{"formula": "substitutional Mo at the Ru site of the Σ5 (310)[001] symmetric tilt grain boundary in CsCl-type RuAl", "case": "solute concentration at the boundary of 1 atom/0.84 nm²", "xc": "RPBE", "remark": "not checked against measurements", "ΔE_seg for the lowest-energy segregation site, bulk RuAl substitutional reference (negative = attractive) [eV]": -1.13}